Q: What does r2SCAN give for Nb4Ru (Fmmm) (remark: without LO-TO splitting)?
A: The ω_max(Γ) is 218 cm-1.

Task: estimate the HSE06 result for C2CrMoNbV (P4mm).
Answer: volume per atom 11.3 Å³/atom